Computed values

BaSrO₈ in P2/m, No. 10, superlattice period 2 + 2 by PBEsol (remark: doubtful: the cells may differ in a second way, such as a distortion that only some of them made, so their differences needn't come from the stated change) → average distance d_avg from Sr to the 10 nearest atoms 2.632 Å, average distance d_avg from Ba to the 10 nearest atoms 2.751 Å